Relaxed structures from a DFT study of Ga on Si's site near the interface of SiO2 on the polar faces of Al0.25Ga0.75N

They can include metastable forms and reference structures, such as a clean host or a free molecule. Learned potentials proposed many of the starting structures, and made any amorphous part.

A periodic cell (Al20Ga60H6N75O73Si32, net moment 1 μB), relaxed in r2SCAN:
266
Lattice="11.4786 0 0 -0.4415 11.4701 0 0.8757 -0.6175 24.9292" pbc="T T T"
N 2.31 8.819 0.445
N 8.499 7.152 0.5
N 4.634 11.046 0.59
N 9.415 4.137 0.686
N 6.25 4.874 0.747
N 3.304 5.697 0.725
N 0.17 6.428 0.709
N 5.427 7.915 0.692
N 1.046 3.377 0.846
N 10.767 9.547 0.843
N 1.895 0.403 0.858
N 10.387 1.112 0.927
N 7.239 1.887 0.865
N 4.148 2.677 0.945
N 7.798 10.308 0.852
Ga 10.304 7.696 1.236
Ga 4.103 9.284 1.222
Ga 3.757 0.832 1.313
Ga 11.167 4.682 1.343
Ga 8.042 5.383 1.262
Ga 1.932 7.016 1.271
Ga 7.229 8.498 1.315
Al 1.067 10.052 1.276
Ga 6.805 0.069 1.354
Ga 9.029 2.373 1.407
Ga 2.8 3.954 1.426
Al 5.031 6.155 1.379
Al 9.501 10.837 1.443
Al 0.607 1.64 1.455
Ga 5.923 3.151 1.5
N 8.057 5.439 3.249
N 10.296 7.712 3.214
N 4.129 9.217 3.222
N 1.123 9.974 3.195
N 6.799 0.078 3.303
N 3.748 0.844 3.283
N 0.648 1.635 3.319
N 11.192 4.681 3.287
N 5.029 6.208 3.278
N 1.994 7.005 3.256
N 7.182 8.474 3.262
N 9.469 10.784 3.314
N 8.998 2.395 3.35
N 5.932 3.196 3.411
N 2.829 3.987 3.358
Ga 1.971 0.318 3.877
Ga 10.348 1.113 3.932
Ga 4.144 2.644 3.943
Ga 1.054 3.426 3.948
Ga 9.416 4.2 3.929
Al 6.341 4.967 3.923
Al 3.285 5.739 3.906
Ga 0.186 6.474 3.876
Ga 8.54 7.214 3.899
Al 5.447 7.979 3.868
Al 2.405 8.754 3.882
Ga 10.808 9.491 3.868
Ga 7.686 10.264 3.921
Ga 4.597 11.012 3.919
Ga 7.234 1.864 3.968
N 1.967 0.334 5.821
N 6.354 4.971 5.818
N 3.264 5.753 5.806
N 5.447 8.023 5.779
N 2.437 8.737 5.807
N 10.809 9.506 5.817
N 10.35 1.106 5.866
N 7.225 1.836 5.902
N 4.144 2.646 5.879
N 1.025 3.443 5.879
N 9.475 4.211 5.877
N 0.216 6.45 5.85
N 8.559 7.245 5.855
N 7.659 10.305 5.878
N 4.633 11.004 5.882
Al 1.961 6.981 6.418
Al 6.801 0.084 6.482
Ga 3.731 0.837 6.473
Ga 0.648 1.619 6.47
Ga 9.015 2.393 6.458
Ga 5.927 3.182 6.483
Ga 2.815 3.958 6.454
Al 11.217 4.699 6.456
Ga 8.11 5.461 6.515
Ga 5.039 6.247 6.505
Ga 10.34 7.74 6.474
Ga 7.207 8.503 6.501
Al 4.175 9.252 6.454
Ga 1.091 10.026 6.463
Ga 9.469 10.775 6.457
N 11.226 4.681 8.343
N 1.972 6.96 8.312
N 6.81 0.11 8.375
N 3.713 0.885 8.42
N 0.688 1.581 8.411
N 9.021 2.386 8.38
N 5.902 3.224 8.435
N 2.853 3.921 8.389
N 10.326 7.77 8.432
N 4.223 9.231 8.364
N 1.112 10.091 8.427
N 9.491 10.765 8.398
N 8.071 5.447 8.469
N 5.096 6.252 8.499
N 7.176 8.481 8.468
Al 4.154 2.67 8.94
Ga 2.428 8.752 8.931
Al 2 0.374 9.046
Ga 10.355 1.103 8.982
Ga 7.247 1.913 9.018
Ga 1.076 3.394 9.024
Ga 9.457 4.172 9.005
Ga 3.309 5.69 9.041
Ga 0.185 6.471 8.96
Ga 7.705 10.283 9.002
Ga 4.604 11.046 9.019
Al 6.349 4.949 9.12
Ga 8.555 7.242 9.105
Ga 10.835 9.539 9.1
Al 5.462 8.013 9.165
N 4.124 2.714 10.775
N 2.427 8.676 10.849
N 10.35 1.128 10.894
N 9.478 4.124 10.919
N 0.238 6.492 10.904
N 7.753 10.293 10.917
N 2.027 0.419 10.968
N 7.304 1.93 10.972
N 1.036 3.328 10.968
N 3.258 5.715 11.024
N 4.602 11.039 10.986
N 6.349 4.921 11.069
N 8.571 7.237 11.063
N 10.899 9.583 11.135
N 5.4 8.087 11.169
Al 1.963 6.968 11.273
Ga 6.844 0.119 11.496
Ga 3.844 0.98 11.54
Al 9.067 2.387 11.543
Ga 11.249 4.679 11.486
Al 0.613 1.562 11.552
Ga 5.847 3.074 11.569
Ga 2.803 3.885 11.644
Ga 8.171 5.397 11.616
Ga 1.287 10.083 11.619
Ga 9.487 10.839 11.552
Ga 10.386 7.742 11.74
Ga 7.265 8.558 11.702
Al 3.987 9.377 11.682
Ga 5.024 6.212 11.808
O 5.058 1.93 13.022
O 2.719 10.021 12.952
O 11.802 1.082 13.209
O 9.397 2.255 13.25
H 2.801 3.751 13.162
O 7.063 -0.001 13.265
O 11.325 5.105 13.27
O 8.607 5.183 13.38
O 7.7 8.969 13.457
O 5.084 5.871 13.613
O 9.191 11.119 13.699
Si 10.367 1.171 13.942
Si 7.608 10.477 14.026
Si 9.999 5.11 14.129
O 3.225 7.534 14.23
H 10.043 7.442 14.539
Si 5.175 2.202 14.637
Ga 3.002 9.286 14.675
O 6.353 3.353 14.765
Si 4.104 6.313 14.83
O 4.682 9.902 14.808
O 9.95 6.633 15.088
O 3.701 2.645 15.155
O 2.991 5.167 15.189
O 10.145 4.152 15.39
O 10.591 1.538 15.501
O 5.604 0.96 15.553
O 7.082 10.574 15.556
O 1.119 3.257 15.716
Si 2.682 3.715 15.812
O 7.697 5.571 15.837
Si 5.473 10.857 15.807
O 1.794 9.48 15.964
Si 11.048 2.992 16.083
Si 7.051 4.041 16.053
O 4.955 6.596 16.258
Si 8.77 6.68 16.342
O 8.538 8.27 16.552
O 10.804 9.623 16.695
O 8.094 3.023 16.754
O 5.855 4.29 17.11
Si 0.867 9.36 17.24
O 4.99 10.524 17.319
O 2.958 3.781 17.382
Si 9.373 9.408 17.422
O 10.571 3.054 17.639
Si 5.497 5.797 17.596
O 9.408 6.148 17.715
O 8.508 10.744 17.716
O 0.916 7.889 17.984
Si 9.003 2.961 18.11
O 1.288 10.502 18.337
O 6.869 6.306 18.399
Si 3.094 4.598 18.746
O 4.333 5.656 18.698
O 8.803 1.597 18.923
Si 8.35 5.781 18.919
O 9.779 8.917 18.913
Si 4.878 10.993 18.861
Si 8.381 0.048 19.047
O 4.386 0.851 19.02
O 1.779 5.507 18.996
O 8.495 4.174 19.078
O 6.809 -0.037 19.263
Si 1.308 7.026 19.313
O 4.367 9.712 19.743
Si 1.611 -0.385 19.849
O 3.375 3.409 19.793
O 2.058 1.163 20.023
Si 3.556 1.822 20.047
O 2.531 7.795 20.033
O 8.826 6.513 20.267
O 11.508 6.82 20.308
Si 9.882 9.844 20.26
O 8.585 10.79 20.346
O 11.118 10.873 20.307
Si 3.221 9.09 20.716
O 2.102 10.249 20.87
Si 10.12 7.098 21.07
O 4.389 1.846 21.429
O 9.989 8.686 21.361
O 5.786 -0.304 22.087
O 3.643 8.628 22.223
Si 5.263 1.13 22.563
O 10.05 6.41 22.558
O 5.35 4.151 23.24
O 1.557 7.298 23.246
O 6.149 8.614 23.159
O 6.465 1.909 23.335
O 11.482 4.27 23.28
O 2.759 4.679 23.346
O 10.215 1.896 23.379
O 8.785 4.075 23.385
O 7.388 6.224 23.408
O 1.554 0.854 23.486
O 4.681 6.584 23.541
Si 2.713 8.358 23.546
Ga 6.026 10.352 23.534
O 8.728 8.3 23.597
O 10.345 10.322 23.612
O 7.772 10.882 23.571
O 4.131 0.665 23.707
Ga 7.024 3.686 23.726
Ga 1.2 5.556 23.684
Si 8.941 6.712 23.699
O 2.031 9.847 23.676
Si 10.219 3.441 23.797
Si 6.147 7.216 23.846
Ga 11.291 0.566 23.876
Si 4.21 5.05 23.854
Si 2.733 -0.066 24.025
Si 8.874 9.833 24.01
H 1.951 2.751 24.749
H 8.08 1.239 24.768
H 11.585 9.021 24.751
H 5.108 2.097 24.86

A periodic cell (Al20Ga60H6N75O73Si32, net moment 1 μB), relaxed in r2SCAN:
266
Lattice="11.4786 0 0 -0.4415 11.4701 0 0.8757 -0.6175 24.9292" pbc="T T T"
N 8.522 7.171 0.511
N 2.34 8.837 0.47
N 4.665 11.072 0.624
N 9.443 4.159 0.715
N 0.198 6.449 0.746
N 5.447 7.936 0.731
N 6.272 4.892 0.774
N 3.327 5.714 0.764
N 1.934 0.424 0.874
N 7.268 1.908 0.895
N 1.076 3.397 0.874
N 10.801 9.572 0.868
N 7.829 10.329 0.88
N 10.417 1.129 0.955
N 4.179 2.693 0.967
Ga 8.066 5.405 1.286
Ga 1.96 7.04 1.306
Ga 10.331 7.719 1.26
Ga 7.256 8.517 1.341
Ga 4.13 9.309 1.256
Al 1.103 10.072 1.302
Ga 6.837 0.09 1.387
Ga 3.79 0.853 1.352
Ga 9.06 2.396 1.435
Ga 11.196 4.702 1.374
Al 5.057 6.174 1.415
Al 0.641 1.658 1.477
Ga 5.951 3.175 1.533
Ga 2.831 3.97 1.461
Al 9.531 10.856 1.475
N 10.331 7.738 3.242
N 1.162 10 3.223
N 6.833 0.103 3.338
N 3.785 0.871 3.322
N 0.687 1.661 3.344
N 11.229 4.706 3.316
N 8.091 5.467 3.28
N 5.063 6.236 3.314
N 2.031 7.032 3.291
N 7.216 8.498 3.295
N 4.165 9.244 3.26
N 9.505 10.806 3.348
N 9.033 2.423 3.38
N 5.965 3.224 3.446
N 2.866 4.013 3.393
Ga 2.007 0.343 3.91
Al 3.322 5.767 3.945
Ga 0.223 6.5 3.907
Ga 8.578 7.242 3.935
Al 5.481 8.005 3.909
Al 2.443 8.78 3.919
Ga 10.848 9.514 3.9
Ga 10.386 1.14 3.956
Ga 7.269 1.89 3.998
Ga 4.177 2.673 3.985
Ga 1.089 3.454 3.981
Ga 9.455 4.23 3.96
Al 6.375 4.999 3.959
Ga 7.721 10.287 3.955
Ga 4.633 11.035 3.959
N 3.31 5.788 5.845
N 5.486 8.054 5.826
N 2.481 8.767 5.844
N 2.01 0.364 5.854
N 10.393 1.14 5.89
N 7.263 1.865 5.934
N 4.181 2.682 5.924
N 1.066 3.48 5.912
N 9.524 4.248 5.91
N 6.392 5.013 5.858
N 0.266 6.48 5.877
N 8.61 7.279 5.895
N 10.86 9.531 5.852
N 7.697 10.331 5.916
N 4.671 11.029 5.928
Al 6.839 0.113 6.519
Ga 3.772 0.869 6.51
Ga 0.693 1.656 6.493
Ga 9.057 2.43 6.476
Ga 5.971 3.221 6.508
Ga 2.851 4.003 6.502
Al 11.268 4.743 6.506
Ga 8.156 5.495 6.547
Al 2.004 7.012 6.46
Ga 10.402 7.761 6.519
Ga 7.247 8.525 6.545
Al 4.211 9.277 6.508
Ga 1.143 10.054 6.504
Ga 9.516 10.803 6.471
Ga 5.074 6.285 6.572
N 2.027 6.995 8.347
N 6.847 0.137 8.419
N 0.734 1.622 8.431
N 9.063 2.431 8.397
N 2.89 3.978 8.437
N 11.291 4.738 8.397
N 4.253 9.255 8.434
N 9.545 10.799 8.408
N 3.758 0.928 8.457
N 5.955 3.273 8.46
N 8.124 5.483 8.497
N 10.414 7.788 8.476
N 7.222 8.503 8.521
N 1.18 10.124 8.472
N 5.132 6.305 8.582
Al 4.2 2.726 8.944
Ga 10.401 1.147 8.975
Ga 7.291 1.956 9.02
Ga 9.522 4.217 9.031
Ga 2.474 8.753 9.009
Ga 7.764 10.306 9.001
Al 2.041 0.419 9.068
Ga 1.116 3.43 9.076
Ga 3.328 5.752 9.144
Ga 0.291 6.514 9.098
Ga 8.64 7.268 9.127
Ga 10.891 9.57 9.113
Ga 4.625 11.065 9.074
Al 6.403 5.001 9.154
Al 5.499 8.074 9.271
N 4.186 2.782 10.769
N 10.379 1.18 10.879
N 9.552 4.156 10.937
N 2.208 8.569 10.915
N 7.827 10.311 10.923
N 2.065 0.477 11.002
N 7.353 1.977 11.003
N 1.075 3.34 11.026
N 0.381 6.532 11.044
N 4.661 11.122 11.014
N 6.426 4.971 11.104
N 3.321 5.745 11.115
N 8.72 7.252 11.067
N 10.948 9.633 11.112
N 5.484 8.175 11.315
Ga 6.934 0.169 11.405
Ga 3.886 1.052 11.507
Al 9.116 2.438 11.545
Ga 9.556 10.878 11.489
Al 0.614 1.575 11.607
Ga 5.893 3.13 11.571
Ga 11.306 4.711 11.577
Ga 1.336 10.141 11.587
Ga 2.856 3.902 11.662
Ga 8.264 5.433 11.652
Ga 7.403 8.518 11.685
Ga 5.099 6.259 11.828
Al 2.091 6.931 11.81
Ga 10.505 7.79 11.803
Al 4.666 9.805 12.425
O 2.798 10.015 12.903
O 5.04 1.873 12.98
O 6.231 10.783 13.059
O 11.645 0.924 13.201
O 9.278 2.17 13.246
H 2.861 3.652 13.164
H 10.698 7.932 13.325
O 11.383 5.088 13.354
O 8.673 5.166 13.382
O 7.76 8.732 13.49
O 4.998 5.828 13.625
O 8.913 11.09 13.684
O 2.877 7.286 13.81
Si 10.21 1.078 13.955
Si 7.498 10.218 13.997
Si 10.039 5.185 14.226
Ga 2.785 9.048 14.505
Si 5.068 2.118 14.596
O 4.573 9.586 14.558
O 6.263 3.234 14.73
Si 3.88 6.179 14.715
O 3.61 2.561 15.147
O 2.784 5.048 15.09
O 9.983 6.521 15.177
O 5.388 0.719 15.334
O 10.064 3.973 15.289
O 10.452 1.387 15.516
O 6.873 10.421 15.474
O 1.003 3.055 15.707
Si 5.258 10.635 15.652
Si 2.529 3.598 15.777
O 7.564 5.594 15.769
Si 6.93 4.081 15.96
O 1.847 9.236 15.965
Si 10.905 2.865 16.067
O 4.622 6.624 16.159
Si 8.775 6.641 16.227
O 8.489 8.242 16.479
O 10.834 9.52 16.619
O 7.924 3.053 16.706
O 5.645 4.341 16.918
O 4.672 10.313 17.122
Si 0.849 9.195 17.213
O 2.798 3.749 17.332
Si 9.373 9.342 17.304
Si 5.299 5.818 17.483
O 8.575 10.742 17.535
O 10.396 2.971 17.618
O 9.227 6.119 17.693
O 0.876 7.737 17.963
Si 8.814 2.95 18.064
O 6.66 6.288 18.325
O 1.293 10.352 18.289
O 4.161 5.632 18.608
Si 2.984 4.515 18.718
Si 4.753 10.802 18.689
Si 8.304 -0.037 18.841
O 8.525 1.555 18.808
O 9.734 8.88 18.818
O 6.747 -0.366 18.918
O 4.386 0.732 18.92
Si 8.153 5.772 18.856
O 8.299 4.154 19.042
O 1.654 5.362 19.082
Si 1.197 6.902 19.328
O 4.245 9.579 19.644
O 3.38 3.294 19.691
Si 1.131 10.974 19.789
O 2.069 1.041 19.945
Si 3.566 1.707 19.961
O 2.418 7.665 20.064
O 8.643 6.495 20.22
Si 9.798 9.816 20.154
O 8.512 10.783 20.179
O 11.064 10.816 20.213
O 11.351 6.773 20.262
Si 3.136 8.975 20.683
O 2.019 10.135 20.845
Si 9.954 7.075 21.003
O 4.41 1.759 21.337
O 9.831 8.674 21.28
O 5.808 -0.324 22.094
O 3.628 8.566 22.183
Si 5.282 1.124 22.527
O 9.952 6.408 22.502
O 6.128 8.634 23.21
O 6.482 1.922 23.284
O 5.348 4.152 23.28
O 11.471 4.331 23.303
O 1.552 7.329 23.296
O 10.259 1.92 23.407
O 8.79 4.075 23.422
O 2.766 4.694 23.387
O 7.376 6.238 23.446
O 1.579 0.862 23.511
O 8.241 -0.568 23.596
O 4.682 6.596 23.58
O 8.73 8.319 23.625
Si 2.743 8.363 23.553
O 10.371 10.331 23.625
Ga 6.052 10.379 23.564
O 4.155 0.715 23.696
Ga 7.03 3.686 23.741
Ga 1.215 5.583 23.721
Si 8.931 6.728 23.709
O 2.115 9.872 23.673
Si 10.236 3.465 23.826
Ga 11.318 0.576 23.902
Si 4.218 5.061 23.896
Si 6.146 7.235 23.889
Si 2.777 -0.041 24.038
Si 8.901 9.85 24.033
H 8.113 1.257 24.798
H 1.987 2.778 24.778
H 11.617 9.043 24.776
H 5.125 2.105 24.879

A periodic cell (Al20Ga60H6N75O73Si32, net moment 1 μB), relaxed in r2SCAN:
266
Lattice="11.4786 0 0 -0.4415 11.4701 0 0.8757 -0.6175 24.9292" pbc="T T T"
N 8.499 7.185 0.537
N 2.32 8.848 0.47
N 4.643 11.078 0.611
N 9.423 4.167 0.707
N 3.309 5.726 0.75
N 0.175 6.458 0.729
N 5.43 7.947 0.721
N 6.252 4.903 0.765
N 1.908 0.435 0.886
N 7.246 1.921 0.887
N 1.055 3.408 0.868
N 10.776 9.578 0.869
N 7.809 10.344 0.882
N 10.399 1.141 0.95
N 4.153 2.706 0.958
Ga 4.11 9.318 1.242
Ga 3.769 0.864 1.333
Ga 8.044 5.408 1.278
Ga 1.938 7.047 1.288
Ga 10.313 7.726 1.256
Ga 7.232 8.534 1.337
Al 1.078 10.082 1.293
Ga 6.812 0.103 1.369
Ga 9.04 2.404 1.423
Ga 2.808 3.983 1.448
Ga 11.175 4.712 1.36
Al 5.037 6.184 1.4
Al 0.619 1.672 1.477
Ga 5.925 3.184 1.518
Al 9.513 10.869 1.467
N 10.314 7.745 3.236
N 1.138 10.008 3.22
N 6.807 0.115 3.323
N 3.759 0.883 3.31
N 0.664 1.673 3.345
N 11.209 4.713 3.307
N 8.068 5.467 3.267
N 5.039 6.24 3.302
N 2.008 7.04 3.279
N 7.192 8.507 3.286
N 4.141 9.254 3.25
N 9.485 10.819 3.341
N 9.012 2.43 3.371
N 5.935 3.229 3.432
N 2.84 4.02 3.383
Ga 1.984 0.352 3.897
Ga 9.434 4.237 3.946
Al 6.352 4.999 3.942
Al 3.294 5.772 3.928
Ga 0.204 6.504 3.896
Ga 8.556 7.242 3.905
Al 5.456 8.009 3.887
Al 2.419 8.787 3.904
Ga 10.825 9.523 3.887
Ga 7.697 10.301 3.927
Ga 4.606 11.05 3.938
Ga 10.365 1.152 3.952
Ga 7.244 1.903 3.976
Ga 4.15 2.682 3.978
Ga 1.068 3.464 3.98
N 1.985 0.37 5.847
N 6.369 5.002 5.839
N 3.273 5.788 5.83
N 5.462 8.05 5.802
N 2.46 8.775 5.84
N 10.832 9.542 5.843
N 10.373 1.152 5.892
N 7.238 1.879 5.91
N 4.148 2.689 5.924
N 1.044 3.484 5.918
N 9.503 4.255 5.895
N 0.245 6.482 5.87
N 8.585 7.27 5.856
N 7.67 10.344 5.885
N 4.642 11.049 5.911
Al 1.98 7.017 6.448
Al 6.815 0.132 6.48
Ga 3.736 0.881 6.511
Ga 0.68 1.661 6.497
Ga 9.025 2.445 6.458
Ga 5.94 3.216 6.509
Ga 2.825 4.011 6.516
Al 11.24 4.744 6.502
Ga 8.129 5.493 6.53
Ga 5.042 6.264 6.526
Ga 10.367 7.761 6.48
Ga 7.238 8.528 6.478
Al 4.203 9.291 6.467
Ga 1.115 10.066 6.483
Ga 9.481 10.814 6.451
N 2.002 7.024 8.349
N 6.821 0.165 8.374
N 0.734 1.614 8.445
N 9.027 2.446 8.376
N 11.259 4.738 8.398
N 10.361 7.788 8.424
N 7.225 8.499 8.435
N 4.273 9.273 8.399
N 9.493 10.812 8.394
N 3.712 0.932 8.476
N 5.914 3.25 8.463
N 2.859 3.998 8.46
N 8.091 5.474 8.481
N 5.092 6.254 8.516
N 1.151 10.121 8.471
Ga 10.376 1.177 8.914
Ga 2.47 8.791 8.905
Ga 7.271 1.957 9.047
Al 4.158 2.734 8.982
Ga 9.486 4.214 9.047
Ga 7.686 10.31 8.954
Ga 4.629 11.12 9.013
Al 2.015 0.388 9.133
Ga 1.09 3.435 9.09
Al 6.372 4.974 9.138
Ga 0.236 6.536 9.052
Ga 8.602 7.26 9.105
Al 5.538 7.988 9.099
Ga 10.847 9.557 9.054
Ga 3.289 5.777 9.18
N 10.357 1.2 10.812
N 4.12 2.786 10.814
O 2.744 8.679 10.817
N 7.682 10.323 10.883
N 7.324 1.962 11.011
N 1.028 3.354 11.049
N 9.521 4.144 10.96
N 0.304 6.639 10.971
N 8.628 7.247 11.044
N 10.782 9.625 11.008
N 4.611 11.087 11.015
N 2.025 0.424 11.102
N 6.382 4.941 11.073
N 5.54 8.019 11.067
N 3.197 5.869 11.175
Ga 9.423 10.901 11.238
Al 4.295 9.318 11.364
Ga 11.282 4.786 11.545
Ga 6.862 0.173 11.577
Ga 3.853 1.055 11.593
Al 0.56 1.578 11.584
Al 9.099 2.405 11.59
Ga 5.864 3.119 11.591
Ga 2.79 3.981 11.715
Ga 8.209 5.424 11.662
Al 1.932 7.263 11.7
Ga 7.342 8.543 11.672
Ga 5.045 6.185 11.849
Ga 10.384 7.804 11.766
Ga 0.762 10.362 12.037
N 1.575 8.874 12.943
O 11.649 0.438 13.047
O 5.053 1.892 13.008
O 9.485 1.919 13.218
H 2.806 3.728 13.215
O 7.052 -0.033 13.327
O 11.41 5.178 13.305
H 10.49 7.987 13.293
O 8.702 5.178 13.376
O 7.482 8.871 13.442
O 5.214 5.707 13.617
Si 10.297 0.793 14.034
Si 10.082 5.18 14.206
O 3.578 7.51 14.152
Si 7.408 10.315 14.153
O 8.987 10.892 14.225
O 3.997 10.292 14.47
Si 5.167 2.19 14.629
Ga 2.676 9.021 14.579
O 6.369 3.304 14.716
Si 4.277 6.227 14.845
O 3.697 2.661 15.111
O 10.133 3.883 15.165
O 3.055 5.191 15.195
O 10.07 6.469 15.209
O 10.854 1.362 15.428
O 6.523 10.197 15.514
O 5.556 0.947 15.554
O 1.145 3.275 15.632
Si 5.005 10.801 15.651
Si 2.693 3.732 15.788
O 7.722 5.48 15.865
Si 11.089 2.885 15.97
Si 7.08 3.975 16.02
O 1.852 9.131 16.124
O 5.064 6.507 16.285
Si 8.886 6.572 16.29
O 8.514 8.152 16.484
O 8.102 2.906 16.665
O 10.818 9.509 16.655
O 5.87 4.168 17.089
O 4.449 10.44 17.141
Si 0.815 9.206 17.306
Si 9.351 9.289 17.302
O 2.926 3.739 17.362
O 10.576 2.921 17.523
O 8.49 10.652 17.488
Si 5.538 5.666 17.627
O 9.408 6.098 17.75
Si 9.01 2.839 18.014
O 0.81 7.793 18.13
O 1.22 10.418 18.339
O 6.864 6.147 18.484
Si 3.062 4.523 18.745
O 4.326 5.544 18.686
Si 4.679 10.907 18.682
O 6.686 -0.232 18.836
Si 8.273 -0.087 18.799
O 8.729 1.458 18.782
O 9.7 8.837 18.826
Si 8.376 5.654 18.919
O 4.317 0.823 18.983
O 8.54 4.038 19.015
O 1.749 5.418 19.042
Si 1.284 6.924 19.407
O 4.233 9.701 19.699
O 3.281 3.317 19.784
Si 1.493 -0.487 19.852
Si 3.485 1.739 20.044
O 2.003 1.04 20.067
O 2.551 7.664 20.086
O 8.405 10.67 20.148
Si 9.741 9.769 20.159
O 8.844 6.335 20.306
O 10.973 10.815 20.255
O 11.518 6.748 20.445
Si 3.147 9.031 20.709
O 1.932 10.09 20.875
Si 10.078 7.037 21.092
O 9.844 8.632 21.291
O 4.342 1.794 21.416
O 5.815 -0.289 22.078
O 3.631 8.655 22.229
Si 5.258 1.133 22.549
O 10.041 6.431 22.62
O 6.14 8.643 23.191
O 6.448 1.933 23.322
O 5.346 4.181 23.261
O 11.485 4.287 23.3
O 1.556 7.327 23.282
O 10.222 1.912 23.412
O 8.78 4.079 23.409
O 2.756 4.705 23.377
O 7.385 6.251 23.446
O 1.57 0.882 23.516
Ga 6.036 10.385 23.54
O 8.224 -0.553 23.6
O 4.677 6.614 23.569
O 8.716 8.334 23.636
Si 2.718 8.384 23.561
O 10.357 10.34 23.631
O 4.153 0.66 23.722
Ga 7.019 3.7 23.732
Ga 1.193 5.584 23.695
Si 8.933 6.749 23.741
O 2.035 9.87 23.713
Si 10.22 3.461 23.816
Ga 11.306 0.585 23.892
Si 4.208 5.078 23.877
Si 6.144 7.245 23.873
Si 8.884 9.866 24.035
Si 2.746 -0.044 24.05
H 8.092 1.273 24.79
H 1.961 2.783 24.772
H 11.595 9.052 24.777
H 5.11 2.123 24.871
